Calculated properties

Within MACE-MPA-0 (machine-learned potential), PbTa5C3Ge3 (P3m1, #156) (remark: doubtful: it relaxed to a cell whose proportions differ from the given one's by over 8%) is found to have a mean atomic volume of 18 Å³ per atom.

Within optB86b-vdW, LiLuNiGe (F-43m) is found to have an incompressibility of 99 GPa.

WZnAl2 (Pmm2, #25) was studied in MS-PBEl, where its formation energy equals 0.0 eV per atom.

HfNb2Pd15Si3 (Cmmm, #65) (under uniaxial strain of -0.8% in the [010] direction) was studied in r²SCAN, where its unit cell dimension a equals 5.599 Å, its unit cell dimension b equals 16.68 Å, its c lattice constant equals 6.894 Å, its ρ_calc equals 10.55 g/cm³, its avg. NN distance r_NN equals 2.540 Å and its shortest Si–neighbor distance in the first coordination shell equals 2.444 Å.

Cd2SeTe (P3m1) (+2% biaxial strain in the (11-20) plane) was studied in PET-OMAD-S (machine-learned potential), where its mean atomic volume equals 32 Å³ per atom.

Within r²SCAN, BeTe (beryllium telluride) (F-43m, #216) (+1.6% equibiaxial strain in (111), other strain components zero) is found to have an effective mass of electrons of 0.37 mₑ.

YGa3 (I4/mmm) was studied in MACE-MPA-0 (machine-learned potential) (remark: doubtful: the cell is unstable against strain in DFT), where its C11 equals 98.61 GPa, its C12 equals 33.75 GPa, its C13 equals 45.24 GPa, its C33 equals 121.5 GPa and its C44 equals 44.05 GPa.

Within r2SCAN+D3(BJ), Ti3Zr2SSe9 (P3m1, #156) (cell parameters taken from Hf3Zr2SSe9) is found to have an avg. NN distance r_NN of 2.620 Å and an average of the 6 shortest interatomic distances from the Ti site of 2.584 Å.

Within r²SCAN, Cd3SbBr3 (Pm-3m, #221) ((111) biaxial strain, ε = -3.6%) is found to have a reflectance R at λ = 589 nm of 25.43 %, an index of refraction n for 589 nm light of 2.810, an optical constant k at λ = 589 nm of 0.747, an index of refraction n for 193 nm light of 1.481 and an optical constant k at λ = 193 nm of 1.232.

Within r²SCAN, SrGeTe2 (P4/mmm, #123) (remark: doubtful) is found to have a harmonic average of the effective mass of holes over crystal directions of 0.150 mₑ.

AgAu3Al4O8 (R-3m, #166) was studied in mTASK, where its harmonic average of the effective mass of holes over crystal directions equals 0.378 mₑ.

Within r²SCAN, MgTl2HfTe4 (P4/nbm) is found to have an effective mass of electrons of 0.40 mₑ.

Rb2Na2Au2SbP (Pm, #6) was studied in GGA-PBEsol, where its ρ_calc equals 5.611 g/cm³, its avg. NN distance r_NN equals 2.854 Å, its unit cell dimension a equals 5.837 Å, its unit cell dimension b equals 5.935 Å, its c lattice constant equals 6.817 Å and its conventional unit cell angle β equals 106.9 °.

PrScOS2 (P4/nmm, #129) was studied in GGA-PBEsol, where its total magnetic moment per atom equals 0.4 μB/atom.

Within BEEF-vdW, ZnIn2GeO6 (P-3m1, #164) is found to have a mean atomic volume of 14 Å³ per atom.

Within LDA, IrMoO5 (Amm2) (at 2 GPa) is found to have an electronic DOS in a window of about ±0.2 eV centered on the Fermi energy of 0.277 states/eV per atom.